Simulation summary

| crystal | space group | system | theory | avg. NN distance at the Ca site (6 neighbors) [Å] |
|---|---|---|---|---|
| CaV2Se4 | C2/m | - | r2SCAN | 2.936 |
| CaAuO2 | Cmmm | on the lattice of SrAuO2 | r2SCAN | 2.550 |
| Sn₄CaSr | P2/m, monoclinic | - | r2SCAN | 3.284 |